Computed values

crystal; symmetry; theory; mean distance d_avg of the 6 nearest atoms from the Cr site [angstrom]
monoclinic CrPS3; C2/m; rVV10; 2.434
monoclinic CrReS4; P2/m; PBEsol; 2.262